Computed values

1. intermediate structure of antiparallel bilayer PtS₂ halfway between its AbC-AcB and AbC-BaC states, stacking listed bottom to top, anions in uppercase, under an out-of-plane electric field D/ε0, positive pointing up, fixed atomic positions: r²SCAN+rVV10 (remark: not checked against measurements) energy relative to AbC AcB stacking at 2 V/nm 23.48 meV per unit cell
2. intermediate structure of antiparallel bilayer ZrSe₂ halfway between its AbC-AcB and AbC-BaC states, stacking listed bottom to top, anions in uppercase, under an out-of-plane electric field D/ε0, positive pointing up, fixed atomic positions: r²SCAN+rVV10 (remark: not checked against measurements) energy relative to AbC AcB stacking at 2 V/nm 13.87 meV per unit cell